DFT results

DFT (r2SCAN) gives Ag2PtPd2 (No. 166) a plasma frequency of 5.98 eV, a rms Fermi velocity of 5.57 ×10⁵ m/s, a resistivity times mean free path of 8.87 ×10⁻¹⁶ Ω m², a lowest plasma frequency of 5.07 eV, a highest plasma frequency of 6.39 eV and a resistivity times mean free path along best axis of 7.35 ×10⁻¹⁶ Ω m².